- monoclinic BiSbSeTe2 (P2/m): PET-OMat-S+D3(BJ) (machine-learned potential) G_Hill 16.47 GPa, Young's modulus (Voigt–Reuss–Hill average) 42.54 GPa, Poisson's ratio from the Hill-averaged bulk and shear moduli 0.292
- hexagonal K3BO3 (P63/m): MACE-MPA-0+D3(BJ) (machine-learned potential) G_Hill 7.56 GPa, Young's modulus (Voigt–Reuss–Hill average) 20.12 GPa, elastic stiffness coefficient c11 30.96 GPa, elastic stiffness coefficient c12 17.80 GPa, elastic stiffness coefficient c13 11.95 GPa, elastic stiffness coefficient c33 34.22 GPa
- tetragonal ordered GaAs0.2Sb0.8 (I-4m2): DFT (PBEsol) G_Hill 31.81 GPa, Young's modulus (Voigt–Reuss–Hill average) 79.78 GPa, elastic stiffness coefficient c11 100.9 GPa, elastic stiffness coefficient c12 22.65 GPa, elastic stiffness coefficient c13 39.00 GPa, elastic stiffness coefficient c33 83.46 GPa
- cubic Cu4CoNb (F-43m): SevenNet-0 (machine-learned potential) G_Hill 36.36 GPa, Young's modulus (Voigt–Reuss–Hill average) 100.6 GPa, elastic stiffness coefficient c11 177.6 GPa, elastic stiffness coefficient c12 127.8 GPa, elastic stiffness coefficient c44 46.89 GPa, Poisson's ratio from the Hill-averaged bulk and shear moduli 0.384
- tetragonal MgLiKSe2 (I-4m2): PET-OMAD-S (machine-learned potential) G_Hill 10.25 GPa, Young's modulus (Voigt–Reuss–Hill average) 26.76 GPa, elastic stiffness coefficient c11 57.23 GPa, elastic stiffness coefficient c12 7.16 GPa, elastic stiffness coefficient c13 9.97 GPa, elastic stiffness coefficient c33 39.50 GPa
- FrCsAgInCl6 (F-43m): DFT (PBEsol) G_Hill 11.97 GPa, Young's modulus (Voigt–Reuss–Hill average) 31.95 GPa, highest Γ-point phonon frequency of the simulation cell 272.0 1/cm, E_mix (ref. Fr2AgInCl6 and Cs2AgInCl6, both Fm-3m) 0.147 meV atom⁻¹, Poisson's ratio from the Hill-averaged bulk and shear moduli 0.335, longitudinal sound speed in the polycrystalline material 3.214 km s⁻¹
- GaAl3AsSb3 (P3m1): PET-OMAD-S (machine-learned potential) G_Hill 28.57 GPa, Young's modulus (Voigt–Reuss–Hill average) 72.62 GPa, elastic stiffness coefficient c11 91.22 GPa, elastic stiffness coefficient c12 36.49 GPa, elastic stiffness coefficient c13 26.93 GPa, elastic stiffness coefficient c33 113.1 GPa
- α-cristobalite-like carbon dioxide: r2SCAN meta-GGA G_Hill 146.4 GPa, Young's modulus (Voigt–Reuss–Hill average) 327.3 GPa, elastic stiffness coefficient c11 369.1 GPa, elastic stiffness coefficient c12 27.57 GPa, elastic stiffness coefficient c13 69.27 GPa, elastic stiffness coefficient c33 230.6 GPa; vs experiment: CO2 (solid, Pa-3): Young's modulus 13.12 GPa (80 K)
- BSi2As (I-42d): SevenNet-0 (machine-learned potential) G_Hill 24.80 GPa, Young's modulus (Voigt–Reuss–Hill average) 67.41 GPa, elastic stiffness coefficient c11 109.5 GPa, elastic stiffness coefficient c12 66.56 GPa, elastic stiffness coefficient c13 67.14 GPa, elastic stiffness coefficient c33 98.25 GPa
- trigonal LuLiSTe (P3m1): MACE-MPA-0 (machine-learned potential) G_Hill 18.01 GPa, Young's modulus (Voigt–Reuss–Hill average) 46.96 GPa, elastic stiffness coefficient c11 81.61 GPa, elastic stiffness coefficient c12 28.07 GPa, elastic stiffness coefficient c13 21.86 GPa, elastic stiffness coefficient c33 58.65 GPa
- Al3GaS3Se3 (R3): DFT (PBEsol) G_Hill 43.14 GPa, Young's modulus (Voigt–Reuss–Hill average) 111.2 GPa, elastic stiffness coefficient c11 152.7 GPa, elastic stiffness coefficient c12 64.65 GPa, elastic stiffness coefficient c13 50.23 GPa
- PdSi (P213): PET-OMAD-S (machine-learned potential) G_Hill 35.18 GPa, Young's modulus (Voigt–Reuss–Hill average) 98.71 GPa, elastic stiffness coefficient c11 212.2 GPa, elastic stiffness coefficient c12 148.6 GPa, elastic stiffness coefficient c44 37.60 GPa, Poisson's ratio from the Hill-averaged bulk and shear moduli 0.403